{"formula": "a vacancy of Se beside a vacancy of Se in the same plane in free-standing monolayer SnSe (puckered)", "xc": "dielectric-dependent range-separated hybrid r²SCAN", "remark": "an unsure charge correction; such values missed their lab check", "ε(2+/+) − Ev [eV]": 0.66, "Ec − ε(2+/+) [eV]": 1.53, "defect level ε(+2/+1) with respect to the vacuum level [eV]": -4.42, "ε(0/2-) − Ev [eV]": 1.42, "Ec − ε(0/2-) [eV]": 0.78, "defect level ε(0/-2) with respect to the vacuum level [eV]": -3.67}
{"formula": "zinc-blende GeSi", "sg": "F-43m", "case": "interstitial Li", "xc": "r²SCAN with HSE06 band edges + a hydrogenic model with r²SCAN's band mass", "remark": "a lower state may be missing", "ε(+/0) − Ev [eV]": 1.07, "Ec − ε(+/0) [eV]": 0.02}
{"formula": "zinc-blende GaP", "sg": "F-43m", "case": "interstitial Mo", "xc": "DFT-HSE06", "remark": "a lower state may be missing; less sure for a partly filled d or f shell; this method missed its lab check", "ε(2+/+) − Ev [eV]": 0.45, "Ec − ε(2+/+) [eV]": 1.81, "ε(+/0) − Ev [eV]": 1.01, "Ec − ε(+/0) [eV]": 1.25}
{"formula": "Al interstitial in a-Si₄O₅N₂", "case": "mean over the most stable site of each cell", "xc": "DFT-r2SCAN", "remark": "not checked against measurements; a learned potential made the glass; charge or spin leaves the guest in some cells", "ε(3+/2+) − Ev [eV]": 0.07, "ε(2+/+) − Ev [eV]": 0.13, "ε(+/0) − Ev [eV]": 2.41}
{"formula": "wurtzite GaN", "sg": "P63mc", "case": "Ti on Ga's site", "xc": "DFT-HSE06", "remark": "less sure for a partly filled d or f shell; the host's gap may be too narrow; this method missed its lab check", "ε(+/0) − Ev [eV]": 2.99, "Ec − ε(+/0) [eV]": 0.22}
{"formula": "3C-SiC", "sg": "F-43m", "case": "Al interstitial (Alᵢ)", "xc": "r²SCAN with HSE06 band edges", "remark": "a lower state may be missing; an unsure finite-size correction", "ε(3+/2+) − Ev [eV]": 1.69, "Ec − ε(3+/2+) [eV]": 0.53}
{"formula": "tetragonal BaTiO3", "sg": "P4mm", "case": "Co on Ti's site", "xc": "r²SCAN with HSE06 band edges", "remark": "the perfect host is probably unstable at 0 K; less sure for a partly filled d or f shell; the host's gap is unsure; this method missed its lab check", "ε(2+/+) − Ev [eV]": 0.65, "Ec − ε(2+/+) [eV]": 2.65, "ε(-/2-) − Ev [eV]": 1.63, "Ec − ε(-/2-) [eV]": 1.68}
{"formula": "Au on Pt's site beside a vacancy of Se in free-standing monolayer 1T-PtSe2", "xc": "r²SCAN+rVV10 + spin-orbit coupling", "remark": "an unsure charge correction; such values missed their lab check", "ε(2+/+) − Ev [eV]": -0.94, "Ec − ε(2+/+) [eV]": 2.34, "defect level ε(+2/+1) with respect to the vacuum level [eV]": -6.70}